Within r2SCAN+rVV10, a surface Ti atom (bonded to 5 N, and to 2 N of the adsorbate; 0.2 Å above the adsorbate-free surface's top heavy atom) beside intact adsorbed N2O on bare TiN(100) (coverage 0.86 per nm²) (remark: at best metastable, as a reacted form is lower) is found to have a shortest bond length Ti-N of 2.16 Å, a longest bond length Ti-N of 2.30 Å, a shortest bond length Ti-N (to the adsorbate) of 1.94 Å and a longest bond length Ti-N (to the adsorbate) of 2.25 Å. A Ti atom (in C6H18N3Ti; bonded to 3 N, and to N of the surface) of the adsorbed product of the step N-H* + Ti(NMe2)4 → N-Ti(NMe2)3* + HNMe2 on β-Si3N4(0001) with 6.0 NH2 and 6.0 NH per nm² (coverage 0.67 per nm²) was studied in r2SCAN+rVV10 (remark: the product may have lower forms), where its shortest bond length Ti-N equals 1.90 Å, its longest bond length Ti-N equals 1.95 Å, its bond length Ti-N (to the surface) equals 1.93 Å and its height above the adsorbate-free surface's top heavy atom equals 2.0 Å. A Ti atom (in C6H18N3Ti; bonded to 3 N, and to O of the surface) of reacted Ti(NMe2)4 (split into C6H18N3Ti (on O and Zn) and C2H6N (on Ga)) on pristine am-InGaZnO4 surface (coverage 0.86 × 10¹⁴ cm⁻²) was studied in r2SCAN+rVV10 (remark: one small patch, and a learned potential made the glass; other products may be lower), where its shortest bond length Ti-N equals 1.88 Å, its longest bond length Ti-N equals 2.03 Å, its bond length Ti-O (to the surface) equals 1.75 Å and its height above the adsorbate-free surface's top heavy atom equals 1.1 Å.